We ran PBEsol, harmonic on Sn3YAs4 [Pm-3m] and found that its lowest zone-centre optic phonon wavenumber calculated with PBEsol (negative when imaginary) is -20 cm⁻¹, its highest zone-centre vibrational frequency in PBEsol neglecting LO–TO splitting is 203 cm⁻¹, its lowest phonon frequency at cell-doubling q-points (PBEsol, negative if imaginary) is 18 cm⁻¹, its most negative phonon frequency (PBEsol, 0 if no imaginary modes) is -20 cm⁻¹ and its upper edge of the PBEsol phonon spectrum is 204 cm⁻¹. We ran PBEsol, harmonic on Ti2Na2As2H [I4/mmm] (element: H) and found that its lowest zone-centre optic phonon wavenumber calculated with PBEsol (negative when imaginary) is 124 cm⁻¹, its highest zone-centre vibrational frequency in PBEsol neglecting LO–TO splitting is 1174 cm⁻¹, its lowest phonon frequency at cell-doubling q-points (PBEsol, negative if imaginary) is 39 cm⁻¹, its most negative phonon frequency (PBEsol, 0 if no imaginary modes) is 0 cm⁻¹, its upper edge of the PBEsol phonon spectrum is 1247 cm⁻¹ and its ⟨ωph⟩ from PBEsol is 295 cm⁻¹. We ran PBEsol, harmonic on AlAuHf [P63mc] (element: Au) and found that its lowest zone-centre optic phonon wavenumber calculated with PBEsol (negative when imaginary) is 85 cm⁻¹, its highest zone-centre vibrational frequency in PBEsol neglecting LO–TO splitting is 317 cm⁻¹, its lowest phonon frequency at cell-doubling q-points (PBEsol, negative if imaginary) is 60 cm⁻¹, its most negative phonon frequency (PBEsol, 0 if no imaginary modes) is 0 cm⁻¹, its upper edge of the PBEsol phonon spectrum is 334 cm⁻¹ and its ⟨ωph⟩ from PBEsol is 167 cm⁻¹. When Pb7Rh3 [Im-3m] is calculated with PBEsol, harmonic, the lowest zone-centre optic phonon wavenumber calculated with PBEsol (negative when imaginary) is 13 cm⁻¹, the highest zone-centre vibrational frequency in PBEsol neglecting LO–TO splitting is 152 cm⁻¹, the lowest phonon frequency at cell-doubling q-points (PBEsol, negative if imaginary) is 29 cm⁻¹, the most negative phonon frequency (PBEsol, 0 if no imaginary modes) is 0 cm⁻¹, the upper edge of the PBEsol phonon spectrum is 157 cm⁻¹ and the ⟨ωph⟩ from PBEsol is 89 cm⁻¹. When HgSrSbH [P-3m1] (element: Sr) is calculated with PBEsol, harmonic, the lowest zone-centre optic phonon wavenumber calculated with PBEsol (negative when imaginary) is 44 cm⁻¹, the highest zone-centre vibrational frequency in PBEsol neglecting LO–TO splitting is 1261 cm⁻¹, the lowest phonon frequency at cell-doubling q-points (PBEsol, negative if imaginary) is 24 cm⁻¹, the most negative phonon frequency (PBEsol, 0 if no imaginary modes) is 0 cm⁻¹, the upper edge of the PBEsol phonon spectrum is 1264 cm⁻¹ and the ⟨ωph⟩ from PBEsol is 267 cm⁻¹. When LaIrGe [I41md] is calculated with PBEsol, harmonic, the lowest zone-centre optic phonon wavenumber calculated with PBEsol (negative when imaginary) is 29 cm⁻¹, the highest zone-centre vibrational frequency in PBEsol neglecting LO–TO splitting is 257 cm⁻¹, the lowest phonon frequency at cell-doubling q-points (PBEsol, negative if imaginary) is 18 cm⁻¹, the most negative phonon frequency (PBEsol, 0 if no imaginary modes) is 0 cm⁻¹, the upper edge of the PBEsol phonon spectrum is 258 cm⁻¹ and the ⟨ωph⟩ from PBEsol is 122 cm⁻¹. When NiCaSi3 [I4mm] is calculated with PBEsol, harmonic, the lowest zone-centre optic phonon wavenumber calculated with PBEsol (negative when imaginary) is 150 cm⁻¹, the highest zone-centre vibrational frequency in PBEsol neglecting LO–TO splitting is 385 cm⁻¹, the lowest phonon frequency at cell-doubling q-points (PBEsol, negative if imaginary) is 111 cm⁻¹, the most negative phonon frequency (PBEsol, 0 if no imaginary modes) is 0 cm⁻¹, the upper edge of the PBEsol phonon spectrum is 393 cm⁻¹ and the ⟨ωph⟩ from PBEsol is 241 cm⁻¹. When AlNaBr4 [I-42m] (element: Na) is calculated with PBEsol, harmonic, the lowest zone-centre optic phonon wavenumber calculated with PBEsol (negative when imaginary) is 30 cm⁻¹, the highest zone-centre vibrational frequency in PBEsol neglecting LO–TO splitting is 394 cm⁻¹, the lowest phonon frequency at cell-doubling q-points (PBEsol, negative if imaginary) is -21 cm⁻¹, the most negative phonon frequency (PBEsol, 0 if no imaginary modes) is -21 cm⁻¹ and the upper edge of the PBEsol phonon spectrum is 423 cm⁻¹. We ran PBEsol, harmonic on Zr3CaAs4 [Pm-3m] (element: Zr) and found that its lowest zone-centre optic phonon wavenumber calculated with PBEsol (negative when imaginary) is 83 cm⁻¹, its highest zone-centre vibrational frequency in PBEsol neglecting LO–TO splitting is 311 cm⁻¹, its lowest phonon frequency at cell-doubling q-points (PBEsol, negative if imaginary) is 62 cm⁻¹, its most negative phonon frequency (PBEsol, 0 if no imaginary modes) is 0 cm⁻¹, its upper edge of the PBEsol phonon spectrum is 313 cm⁻¹ and its ⟨ωph⟩ from PBEsol is 168 cm⁻¹. We ran PBEsol, harmonic on LaMg2Si2 [I4/mmm] (element: La) and found that its lowest zone-centre optic phonon wavenumber calculated with PBEsol (negative when imaginary) is 141 cm⁻¹, its highest zone-centre vibrational frequency in PBEsol neglecting LO–TO splitting is 382 cm⁻¹, its lowest phonon frequency at cell-doubling q-points (PBEsol, negative if imaginary) is 77 cm⁻¹, its most negative phonon frequency (PBEsol, 0 if no imaginary modes) is 0 cm⁻¹, its upper edge of the PBEsol phonon spectrum is 389 cm⁻¹ and its ⟨ωph⟩ from PBEsol is 206 cm⁻¹. We ran PBEsol, harmonic on Al2IrRh [Fm-3m] and found that its lowest zone-centre optic phonon wavenumber calculated with PBEsol (negative when imaginary) is 183 cm⁻¹, its highest zone-centre vibrational frequency in PBEsol neglecting LO–TO splitting is 342 cm⁻¹, its lowest phonon frequency at cell-doubling q-points (PBEsol, negative if imaginary) is 116 cm⁻¹, its most negative phonon frequency (PBEsol, 0 if no imaginary modes) is 0 cm⁻¹, its upper edge of the PBEsol phonon spectrum is 416 cm⁻¹ and its ⟨ωph⟩ from PBEsol is 232 cm⁻¹. When ScTlSe2 [R-3m] is calculated with PBEsol, harmonic, the lowest zone-centre optic phonon wavenumber calculated with PBEsol (negative when imaginary) is 49 cm⁻¹, the highest zone-centre vibrational frequency in PBEsol neglecting LO–TO splitting is 264 cm⁻¹, the lowest phonon frequency at cell-doubling q-points (PBEsol, negative if imaginary) is 33 cm⁻¹, the most negative phonon frequency (PBEsol, 0 if no imaginary modes) is 0 cm⁻¹, the upper edge of the PBEsol phonon spectrum is 285 cm⁻¹ and the ⟨ωph⟩ from PBEsol is 121 cm⁻¹.